Calculated properties

According to r2SCAN+SOC, a (110)-oriented SrPt₂In₂ surface (C2/m, no. 12) (12.1 Å film) has a work function of 4.2 eV.

At the PBEsol level, a (101̄0)-oriented Sc₂Au₄ZnGa surface (R3̄m, no. 166) (6.6 Å film) shows a work function of 4.0 eV.